Simulation summary

Ni2CoTeO6 [R3, #146], biaxial ε∥ = -1.5%, (0001) plane / GGA-PBE / magnetic moment per atom 0.30 Bohr magnetons per atom
Nb2Hf2CN3 [Pm, #6] / SCAN / DOS within ~0.2 eV of EF 0.248 states/eV per atom